Simulation summary

YZnGe (space group P6₃/mmc), indium-on-zinc substitution (InZn), with 6.25% indium; hybrid DFT (HSE06); density of states within about 0.4 eV of the Fermi level 0.197 states/eV per atom
LaCu₂GaSn (space group P4/nmm), neutral gallium-on-tin antisite defect (GaSn), 30-site supercell; SOGGA11; density of states within about 0.4 eV of the Fermi level 0.474 states/eV per atom
Ti₃SiCN (space group P-3m1), neutral boron in an interstitial position (Bᵢ), 48-site supercell; DFT (r2SCAN); density of states within about 0.4 eV of the Fermi level 0.355 states/eV per atom
IrPt2Ni9 (space group P4/mmm), Co substituting for Ir, 1 in 4; DFT-PBEsol; density of states within about 0.4 eV of the Fermi level 1.541 states/eV per atom; spin polarisation near the Fermi level -40.74 %; net spin moment of the cell 28.06 μB; largest spin moment on one atom 1.869 μB
Ca₂AuZn₄Si₃ (space group P-4m2), neutral silicon vacancy (VSi) (8-fold site), 30-site supercell; DFT-PBEsol; density of states within about 0.4 eV of the Fermi level 0.317 states/eV per atom
K₂N₂F (space group P-1), carbon-on-nitrogen substitution (CN), 1 out of 14; hybrid DFT (HSE06); density of states within about 0.4 eV of the Fermi level 0.261 states/eV per atom
TaTiMoPt (space group I4/mmm); HSEsol; density of states within about 0.4 eV of the Fermi level 0.496 states/eV per atom; energy of mixing from Ti2MoPt and Ta2MoPt in the P4/mmm structure -26.06 meV/atom
Sc4AsP2S (space group Cmmm); hybrid DFT (HSE06); density of states within about 0.4 eV of the Fermi level 0.201 states/eV per atom
MnFe₄Ge₃ (space group Im-3m); rVV10; density of states within about 0.4 eV of the Fermi level 0.675 states/eV per atom; spin polarisation near the Fermi level 49.89 %; shear modulus (Hill average) 97.99 GPa; Young's modulus (Hill average) 252.2 GPa; elastic constant C11 297.9 GPa; elastic constant C12 147.4 GPa
C14 Laves phase ScTc₂; HSE03; density of states within about 0.4 eV of the Fermi level 0.733 states/eV per atom
Sc2IrAg (space group Fm-3m), neutral Ag vacancy, 32-atom cell; DFT-PBEsol; density of states within about 0.4 eV of the Fermi level 0.634 states/eV per atom
CsCuAs (space group C2/m); DFT-PBEsol; density of states within about 0.4 eV of the Fermi level 0.622 states/eV per atom
Ru₃CuAl₄ (space group P4/mmm), neutral ruthenium vacancy (VRu) (site 1 of 3), 32-site supercell; DFT (r2SCAN); density of states within about 0.4 eV of the Fermi level 0.395 states/eV per atom
Ta₄FeP (space group P4/mcc), zinc-on-iron substitution (ZnFe), 1 out of 4; r2SCAN+rVV10; density of states within about 0.4 eV of the Fermi level 0.732 states/eV per atom
Nb₃Co₄Ge₄ (space group Immm); DFT (r2SCAN); density of states within about 0.4 eV of the Fermi level 0.622 states/eV per atom
Y8C3NSe4 (space group R-3m), Te substituting for Se (site 1 of 2), 1 in 8; DFT-PBEsol; density of states within about 0.4 eV of the Fermi level 0.175 states/eV per atom
Pd₂B (space group Pnnm), zinc-on-palladium substitution (ZnPd), 1 out of 16; DFT-PBEsol; density of states within about 0.4 eV of the Fermi level 0.245 states/eV per atom
Ti₂InN MAX phase, beryllium-on-indium substitution (BeIn), 1 out of 8; LDA+U; density of states within about 0.4 eV of the Fermi level 0.503 states/eV per atom
Ca₂ScPt₇P₃ (space group I-4m2), neutral scandium-on-platinum antisite defect (ScPt) (site 2 of 4), 26-site supercell; hybrid DFT (HSE06); density of states within about 0.4 eV of the Fermi level 0.261 states/eV per atom
CoMoP₂ (space group P6₃/mmc), neutral cobalt-on-phosphorus antisite defect (CoP), 32-site supercell; DFT (r2SCAN); density of states within about 0.4 eV of the Fermi level 0.410 states/eV per atom; spin polarisation near the Fermi level -4.81 %; net spin moment of the cell 3.517 μB; largest spin moment on one atom 2.149 μB
CoPt₅ (space group Amm2), nickel-on-platinum substitution (NiPt) (site 3 of 5), 1 out of 30; DFT-PBEsol; density of states within about 0.4 eV of the Fermi level 1.382 states/eV per atom; spin polarisation near the Fermi level -34.38 %; net spin moment of the cell 22.82 μB; largest spin moment on one atom 2.124 μB
VPt₂Pd₆ (space group Fmmm), neutral platinum vacancy (Vac_Pt), 27-site supercell; DFT (r2SCAN); density of states within about 0.4 eV of the Fermi level 0.937 states/eV per atom
Ca2Pd2SnGe3 (space group Cm); DFT-PBEsol; density of states within about 0.4 eV of the Fermi level 0.346 states/eV per atom; energy of mixing from CaPdSn2 and CaPdGe2 in the Cmcm structure 11.84 meV/atom
RhCu (space group I4₁/amd), neutral copper-on-rhodium antisite defect (CuRh), 32-site supercell; rVV10; density of states within about 0.4 eV of the Fermi level 1.150 states/eV per atom
CaRhAl₁₁ (space group P-1), neutral carbon in an interstitial position (Cᵢ), 26-site supercell; DFT-PBEsol; density of states within about 0.4 eV of the Fermi level 0.359 states/eV per atom
V₂Ru₃Ir₃ (space group Pm), neutral vanadium-on-ruthenium antisite defect (site 1 of 3), 32-site supercell; DFT-PBEsol; density of states within about 0.4 eV of the Fermi level 0.923 states/eV per atom
RuCuAl4 (space group P4/mmm), neutral Ru-on-Al antisite, 24-atom cell; DFT-PBEsol; density of states within about 0.4 eV of the Fermi level 0.509 states/eV per atom
Cr₃MnGa₂ (space group P4mm); DFT (LDA); density of states within about 0.4 eV of the Fermi level 0.814 states/eV per atom
VGa2O4 (space group Imma), neutral Ga vacancy (4-fold site), 28-atom cell; DFT-PBEsol (remark: doubtful: this method may have relaxed the cell to another structure than the given one); density of states within about 0.4 eV of the Fermi level 0.448 states/eV per atom; largest spin moment on one atom 1.455 μB
Sc₄ZrN₄ (space group I4/m); hybrid DFT (HSE06); density of states within about 0.4 eV of the Fermi level 0.280 states/eV per atom
Zr₄NiGa (space group I422); GAM; density of states within about 0.4 eV of the Fermi level 1.181 states/eV per atom
IrZnGa₄ (space group I4/mcm), neutral hydrogen in an interstitial position (Hᵢ), 24-site supercell; hybrid DFT (HSE06); density of states within about 0.4 eV of the Fermi level 0.295 states/eV per atom